optB88-vdW gives Ni4PtIrFe2 (No. 25) a net spin moment of 1.10 Bohr magnetons per atom.
DFT-LDA gives MnTe (No. 194) (+2.4% biaxial strain in the (0001) plane, other dimensions held) a net spin moment of 0.97 Bohr magnetons per atom.
r²SCAN gives NiMnNa2F6 (No. 148) a net spin moment of 0.30 Bohr magnetons per atom.
rev-vdW-DF2 gives NbMnCl6 (No. 162) a net spin moment of 0.50 Bohr magnetons per atom.